Within HISS, V_O near the orthorhombic Hf₀.₅Zr₀.₅O₂(100)/amorphous Al₂O₃ interface (0.1 Å into the amorphous Al2O3 from interface 2, at a site bonded to 2 Al + 1 Hf + 1 Zr) (remark: one site in one model; the same calculation in HSE06 missed its lab check) is found to have a transition level above valence band of orthorhombic Hf0.5Zr0.5O2 (0/-1) of 5.67 eV.